Formula & Functional & Shortest bond from adsorbate C to surface Cu [Å] & Longest C-H bond length within the adsorbate [Å] & C-C bond length within the adsorbate [Å] \\
\hline
CH$_{3}$CH adsorbed on the Cu (111) facet & rev-vdW-DF2 & 1.99 & 1.13 & 1.52 \\